Q: What does DFT-r2SCAN give for orthorhombic Ru4TiSiGe2 (space group #47)?
A: The Hill shear modulus is 95.58 GPa, the isotropic Young's modulus in the Voigt–Reuss–Hill (VRH) scheme is 254.0 GPa, the ΔH_mix relative to TiRu4Si3 (Pmmm) and TiRu4Ge3 (Pmmm) is 15.18 meV atom⁻¹, the Voigt-Reuss-Hill Poisson ratio ν_VRH is 0.329, the longitudinal sound velocity vl (polycrystalline) is 6.231 km s⁻¹ and the S-wave velocity of the polycrystalline material is 3.147 km s⁻¹.

Q: What does DFT-r2SCAN give for monoclinic Sc3La3As2S (space group #8) (remark: doubtful: the cells may differ in a second way, such as a distortion that only some of them made, so their differences needn't come from the stated change)?
A: The Hill shear modulus is 35.04 GPa and the isotropic Young's modulus in the Voigt–Reuss–Hill (VRH) scheme is 88.00 GPa.

Task: estimate the SevenNet-0 (machine-learned potential) result for tetragonal In4Cu3Mn (space group #139).
Answer: Hill shear modulus 9.03 GPa, isotropic Young's modulus in the Voigt–Reuss–Hill (VRH) scheme 26.07 GPa, highest zone-center phonon frequency of the computed cell 192.0 1/cm and Voigt-Reuss-Hill Poisson ratio ν_VRH 0.443

Q: What does MACE-MPA-0 (machine-learned potential) give for rhombohedral Zn2Co3Nb2 (space group #166)?
A: The Hill shear modulus is 56.10 GPa, the isotropic Young's modulus in the Voigt–Reuss–Hill (VRH) scheme is 150.0 GPa, the single-crystal elastic constant C11 is 290.8 GPa, the single-crystal elastic constant C12 is 134.6 GPa, the single-crystal elastic constant C13 is 90.78 GPa and the single-crystal elastic constant C33 is 205.0 GPa.

Task: estimate the PET-OMat-S (machine-learned potential) result for hexagonal Sn6Ru3CoZr6 (space group #174).
Answer: Hill shear modulus 54.54 GPa, isotropic Young's modulus in the Voigt–Reuss–Hill (VRH) scheme 141.4 GPa, highest zone-center phonon frequency of the computed cell 217.5 1/cm, ΔH_mix relative to Zr3Co2Sn3 (P-62m) and Zr3Ru2Sn3 (P-62m) -0.696 meV atom⁻¹, Voigt-Reuss-Hill Poisson ratio ν_VRH 0.296 and longitudinal sound velocity vl (polycrystalline) 4.745 km s⁻¹

Q: What does MACE-MPA-0 (machine-learned potential) give for hexagonal ZnMgSr (space group #187)?
A: The Hill shear modulus is 15.46 GPa, the isotropic Young's modulus in the Voigt–Reuss–Hill (VRH) scheme is 38.54 GPa, the single-crystal elastic constant C11 is 47.13 GPa, the single-crystal elastic constant C12 is 19.04 GPa, the single-crystal elastic constant C13 is 16.60 GPa and the single-crystal elastic constant C33 is 33.32 GPa.

Task: estimate the DFT-PBEsol result for monoclinic AlGa2In2N5 (space group #8).
Answer: Hill shear modulus 80.75 GPa, isotropic Young's modulus in the Voigt–Reuss–Hill (VRH) scheme 208.5 GPa, Voigt-Reuss-Hill Poisson ratio ν_VRH 0.291 and empirical Vickers hardness estimate 12.19 GPa

Q: What does Stillinger-Weber (force field) give for CdHg3Se4 (space group I-42m)?
A: The Hill shear modulus is 21.54 GPa, the isotropic Young's modulus in the Voigt–Reuss–Hill (VRH) scheme is 56.79 GPa, the single-crystal elastic constant C11 is 74.08 GPa, the single-crystal elastic constant C12 is 41.19 GPa, the single-crystal elastic constant C13 is 41.02 GPa and the single-crystal elastic constant C33 is 74.23 GPa.

Task: estimate the PET-OMat-S (machine-learned potential) result for monoclinic Cd2Ge2PBi3 (space group #5).
Answer: Hill shear modulus 12.63 GPa, isotropic Young's modulus in the Voigt–Reuss–Hill (VRH) scheme 34.09 GPa, highest zone-center phonon frequency of the computed cell 304.1 1/cm, Voigt-Reuss-Hill Poisson ratio ν_VRH 0.349, longitudinal sound velocity vl (polycrystalline) 2.883 km s⁻¹ and S-wave velocity of the polycrystalline material 1.387 km s⁻¹

Task: estimate the DFT-PBEsol result for monoclinic Ag2SiTe3 (space group #9).
Answer: Hill shear modulus 15.17 GPa, isotropic Young's modulus in the Voigt–Reuss–Hill (VRH) scheme 41.14 GPa, Voigt-Reuss-Hill Poisson ratio ν_VRH 0.356, longitudinal sound velocity vl (polycrystalline) 3.383 km s⁻¹ and S-wave velocity of the polycrystalline material 1.601 km s⁻¹

Task: estimate the PET-OMat-S (machine-learned potential) result for monoclinic V6Ti2C4As3P (space group #8).
Answer: Hill shear modulus 121.3 GPa, isotropic Young's modulus in the Voigt–Reuss–Hill (VRH) scheme 299.7 GPa, highest zone-center phonon frequency of the computed cell 641.3 1/cm, ΔH_mix relative to TiV3C2P2 (P3m1) and TiV3C2As2 (P3m1) 4.303 meV atom⁻¹, Voigt-Reuss-Hill Poisson ratio ν_VRH 0.235 and longitudinal sound velocity vl (polycrystalline) 7.605 km s⁻¹

Q: What does Stillinger-Weber (force field) give for monoclinic HgCdZn2Te3Se (space group #8)?
A: The Hill shear modulus is 20.90 GPa, the isotropic Young's modulus in the Voigt–Reuss–Hill (VRH) scheme is 55.38 GPa, the highest zone-center phonon frequency of the computed cell is 292.3 1/cm, the ΔH_mix relative to Zn2CdHgSe4 (I-42m) and Zn2CdHgTe4 (I-42m) is 5.929 meV atom⁻¹, the Voigt-Reuss-Hill Poisson ratio ν_VRH is 0.325 and the longitudinal sound velocity vl (polycrystalline) is 3.551 km s⁻¹.

Q: What does PET-MAD-S 1.6 (machine-learned potential) give for rhombohedral Zn2Hg2CdSe5 (space group #160)?
A: The Hill shear modulus is 18.15 GPa, the isotropic Young's modulus in the Voigt–Reuss–Hill (VRH) scheme is 48.69 GPa, the single-crystal elastic constant C11 is 76.34 GPa, the single-crystal elastic constant C12 is 37.21 GPa, the single-crystal elastic constant C13 is 34.67 GPa and the single-crystal elastic constant C33 is 96.63 GPa.

Task: estimate the PET-OMat-S (machine-learned potential) result for monoclinic Co3Ir6ScZr2 (space group #12).
Answer: Hill shear modulus 114.0 GPa, isotropic Young's modulus in the Voigt–Reuss–Hill (VRH) scheme 292.5 GPa, highest zone-center phonon frequency of the computed cell 282.5 1/cm, Voigt-Reuss-Hill Poisson ratio ν_VRH 0.283, longitudinal sound velocity vl (polycrystalline) 5.071 km s⁻¹ and S-wave velocity of the polycrystalline material 2.791 km s⁻¹

Q: What does SevenNet-l3i5 (machine-learned potential) give for monoclinic Cu2NiRh (space group #12)?
A: The Hill shear modulus is 59.98 GPa, the isotropic Young's modulus in the Voigt–Reuss–Hill (VRH) scheme is 162.3 GPa, the Voigt-Reuss-Hill Poisson ratio ν_VRH is 0.353, the longitudinal sound velocity vl (polycrystalline) is 5.215 km s⁻¹, the S-wave velocity of the polycrystalline material is 2.483 km s⁻¹ and the elastic-constant Debye temperature TD is 360.0 K.

Q: What does PET-OMat-S (machine-learned potential) give for trigonal TaZr4Hf3N8 (space group #156)?
A: The Hill shear modulus is 142.2 GPa, the isotropic Young's modulus in the Voigt–Reuss–Hill (VRH) scheme is 358.3 GPa, the single-crystal elastic constant C11 is 462.7 GPa, the single-crystal elastic constant C12 is 144.4 GPa, the single-crystal elastic constant C13 is 134.4 GPa and the single-crystal elastic constant C33 is 483.1 GPa.

Task: estimate the SevenNet-l3i5 (machine-learned potential) result for tetragonal Al3V4 (space group #139).
Answer: Hill shear modulus 37.51 GPa, isotropic Young's modulus in the Voigt–Reuss–Hill (VRH) scheme 102.1 GPa, single-crystal elastic constant C11 160.8 GPa, single-crystal elastic constant C12 118.3 GPa, single-crystal elastic constant C13 93.04 GPa and single-crystal elastic constant C33 174.7 GPa

Task: estimate the rVV10 result for rhombohedral ScSiSe3 (space group #148).
Answer: Hill shear modulus 19.01 GPa, isotropic Young's modulus in the Voigt–Reuss–Hill (VRH) scheme 47.87 GPa, single-crystal elastic constant C11 98.26 GPa, single-crystal elastic constant C12 24.97 GPa and single-crystal elastic constant C13 12.56 GPa

Q: What does DFT-r2SCAN give for tetragonal ordered Sn0.125Ge0.625Si0.25 (space group #82)?
A: The Hill shear modulus is 53.40 GPa, the isotropic Young's modulus in the Voigt–Reuss–Hill (VRH) scheme is 128.7 GPa, the single-crystal elastic constant C11 is 126.1 GPa, the single-crystal elastic constant C12 is 45.86 GPa, the single-crystal elastic constant C13 is 46.41 GPa and the single-crystal elastic constant C33 is 124.4 GPa.

Task: estimate the SevenNet-0 (machine-learned potential) result for trigonal CuBaTeO6 (space group #149).
Answer: Hill shear modulus 29.27 GPa, isotropic Young's modulus in the Voigt–Reuss–Hill (VRH) scheme 77.96 GPa, single-crystal elastic constant C11 141.6 GPa, single-crystal elastic constant C12 76.52 GPa, single-crystal elastic constant C13 46.97 GPa and single-crystal elastic constant C33 95.99 GPa

Q: What does PET-OMat-S (machine-learned potential) give for orthorhombic Co5FeMn6 (space group #71)?
A: The Hill shear modulus is 95.80 GPa, the isotropic Young's modulus in the Voigt–Reuss–Hill (VRH) scheme is 237.8 GPa, the Voigt-Reuss-Hill Poisson ratio ν_VRH is 0.241, the longitudinal sound velocity vl (polycrystalline) is 5.857 km s⁻¹, the S-wave velocity of the polycrystalline material is 3.420 km s⁻¹ and the elastic-constant Debye temperature TD is 500.4 K.

Task: estimate the SevenNet-l3i5 (machine-learned potential) result for Mg2AgGaSe2S2 (space group Fmm2).
Answer: Hill shear modulus 16.79 GPa, isotropic Young's modulus in the Voigt–Reuss–Hill (VRH) scheme 45.31 GPa, highest zone-center phonon frequency of the computed cell 332.4 1/cm, ΔH_mix relative to Mg2AgGaS4 (I-42m) and Mg2AgGaSe4 (I-42m) 4.287 meV atom⁻¹, Voigt-Reuss-Hill Poisson ratio ν_VRH 0.349 and longitudinal sound velocity vl (polycrystalline) 4.359 km s⁻¹

Task: estimate the PET-OMAD-S (machine-learned potential) result for NbV3Ir4 (space group I4/mmm).
Answer: Hill shear modulus 110.3 GPa, isotropic Young's modulus in the Voigt–Reuss–Hill (VRH) scheme 291.7 GPa, highest zone-center phonon frequency of the computed cell 267.5 1/cm, Voigt-Reuss-Hill Poisson ratio ν_VRH 0.322, longitudinal sound velocity vl (polycrystalline) 5.293 km s⁻¹ and S-wave velocity of the polycrystalline material 2.710 km s⁻¹

Q: What does MACE-MPA-0 (machine-learned potential) give for MgCd3Sc6Ag2 (space group I4mm)?
A: The Hill shear modulus is 31.34 GPa, the isotropic Young's modulus in the Voigt–Reuss–Hill (VRH) scheme is 80.60 GPa, the highest zone-center phonon frequency of the computed cell is 228.7 1/cm, the ΔH_mix relative to Mg2Sc3Ag (P4/mmm) and Cd2Sc3Ag (P4/mmm) is -2.414 meV atom⁻¹, the Voigt-Reuss-Hill Poisson ratio ν_VRH is 0.286 and the longitudinal sound velocity vl (polycrystalline) is 4.402 km s⁻¹.

Task: estimate the PET-OMAD-S (machine-learned potential) result for orthorhombic RuV3Nb2 (space group #65).
Answer: Hill shear modulus 56.48 GPa, isotropic Young's modulus in the Voigt–Reuss–Hill (VRH) scheme 153.8 GPa, highest zone-center phonon frequency of the computed cell 285.8 1/cm, ΔH_mix relative to Nb5Ru (Cmmm) and V5Ru (Cmmm) 53.19 meV atom⁻¹, Voigt-Reuss-Hill Poisson ratio ν_VRH 0.362 and longitudinal sound velocity vl (polycrystalline) 5.566 km s⁻¹

Q: What does SevenNet-l3i5 (machine-learned potential) give for Rh7Co2 (space group P-31m) (remark: not the ground state)?
A: The Hill shear modulus is 96.99 GPa, the isotropic Young's modulus in the Voigt–Reuss–Hill (VRH) scheme is 252.7 GPa, the single-crystal elastic constant C11 is 378.8 GPa, the single-crystal elastic constant C12 is 154.1 GPa, the single-crystal elastic constant C13 is 114.4 GPa and the single-crystal elastic constant C33 is 399.4 GPa.

Task: estimate the MACE-MPA-0 (machine-learned potential) result for MoWRu4Ni4 (space group Amm2).
Answer: Hill shear modulus 97.89 GPa, isotropic Young's modulus in the Voigt–Reuss–Hill (VRH) scheme 260.6 GPa, highest zone-center phonon frequency of the computed cell 221.0 1/cm, ΔH_mix relative to MoRu2Ni2 (I4mm) and WRu2Ni2 (I4mm) -1.031 meV atom⁻¹, Voigt-Reuss-Hill Poisson ratio ν_VRH 0.331 and longitudinal sound velocity vl (polycrystalline) 5.805 km s⁻¹

Q: What does PET-MAD-S 1.6 (machine-learned potential) give for monoclinic Zn8Hg2S2Te5Se3 (space group #5)?
A: The Hill shear modulus is 24.13 GPa, the isotropic Young's modulus in the Voigt–Reuss–Hill (VRH) scheme is 62.81 GPa, the highest zone-center phonon frequency of the computed cell is 274.9 1/cm, the ΔH_mix relative to HgZn4SSe4 (I-4m2) and HgZn4STe4 (I-4m2) is 12.73 meV atom⁻¹, the Voigt-Reuss-Hill Poisson ratio ν_VRH is 0.301 and the longitudinal sound velocity vl (polycrystalline) is 3.784 km s⁻¹.

Task: estimate the DFT-HSE06 result for GaSi2GeC3N (space group Pm).
Answer: Hill shear modulus 167.2 GPa, isotropic Young's modulus in the Voigt–Reuss–Hill (VRH) scheme 398.7 GPa, ΔH_mix relative to GaSi3C3N (Pm) and GaGe3C3N (Pm) -13.30 meV atom⁻¹, Voigt-Reuss-Hill Poisson ratio ν_VRH 0.192, empirical Vickers hardness estimate 25.25 GPa and longitudinal sound velocity vl (polycrystalline) 9.613 km s⁻¹

Q: What does PET-OMat-S (machine-learned potential) give for NiGaSnSiO6 (space group R3)?
A: The Hill shear modulus is 70.35 GPa, the isotropic Young's modulus in the Voigt–Reuss–Hill (VRH) scheme is 183.3 GPa, the single-crystal elastic constant C11 is 288.3 GPa, the single-crystal elastic constant C12 is 139.3 GPa, the single-crystal elastic constant C13 is 75.49 GPa and the single-crystal elastic constant C33 is 251.8 GPa.

Q: What does r²SCAN+rVV10 give for tetragonal CrCu2S4 (space group #111)?
A: The Hill shear modulus is 18.50 GPa, the isotropic Young's modulus in the Voigt–Reuss–Hill (VRH) scheme is 46.69 GPa, the single-crystal elastic constant C11 is 119.2 GPa, the single-crystal elastic constant C12 is 18.15 GPa, the single-crystal elastic constant C13 is 9.25 GPa and the single-crystal elastic constant C33 is 34.33 GPa.

Task: estimate the MACE-MPA-0 (machine-learned potential) result for rhombohedral FeLa2MgSe3S3 (space group #146).
Answer: Hill shear modulus 11.17 GPa, isotropic Young's modulus in the Voigt–Reuss–Hill (VRH) scheme 31.34 GPa, highest zone-center phonon frequency of the computed cell 287.0 1/cm, ΔH_mix relative to MgLa2FeS6 (R-3) and MgLa2FeSe6 (R-3) -1.557 meV atom⁻¹, Voigt-Reuss-Hill Poisson ratio ν_VRH 0.403 and longitudinal sound velocity vl (polycrystalline) 3.667 km s⁻¹